First-principles data

ordered Hf0.5Zr0.5O2 (P21), substitutional As impurity at the Zr site, alloy with an ordered atomic arrangement by r2SCAN with HSE06 band edges (remark: this method missed its lab check) => highest stable defect charge state 1 e, lowest stable net charge -1 e